Calculated properties

Calculations on intermetallic Ti₂WAl₃ (Cmmm) with vdW-DF-cx (remark: doubtful: it includes the strain energy of another functional's geometry) yield an enthalpy of formation of -0.29 eV atom⁻¹.
Calculations on the hafnium tungsten oxide HfWO₄ (I4₁md) (in the IrWO₄ lattice) with optB88-vdW yield an average DOS within approximately ±0.4 eV of the Fermi level of 0.379 states/eV per atom.